Calculated properties

Compound & Space group & System & Functional & Remark & Isotropic ¹¹⁵In hyperfine coupling a [MHz] & Axial ¹¹⁵In hyperfine coupling b (A∥ = a + 2b) [MHz] \\
\hline
bixbyite In₂O₃ & Ia3̄, No. 206 & hydrogen in an interstitial position complexed with an indium vacancy, charge -1, spin 1/2, on the In site with 6 O at a mean 2.19 Å, about C1 symmetry, nucleus: In with 6 O at 2.13 to 2.26 Å, 4.77 Å from the atom with the most spin & hybrid DFT (HSE06) & this charge is never the stable one; the isotropic part lacks core polarization & -25.8 & 1.44 \\
monoclinic InGaZnO₄ & P2/m, No. 10 & gallium vacancy complexed with aluminum substituting for gallium, Ga and Zn ordered in rows, charge -2, spin 1/2, about Cs symmetry, nucleus: In with 6 O at 2.16 to 2.24 Å, 3.08 Å from the atom with the most spin & hybrid DFT (HSE06) & the isotropic part lacks core polarization & -15.1 & -0.67 \\